DFT results

Within DFT-r2SCAN, He bound to the V vacancy in VSi<sub>2</sub> (P6<sub>2</sub>22) (He adjacent to 10 Si and 4 V) (remark: not checked against measurements) is found to have a binding energy of interstitial He to the vacancy (positive if they attract, without zero-point energy) of 3.76 eV and a binding energy of interstitial He to the vacancy (positive if they attract, with zero-point energy) of 3.77 eV.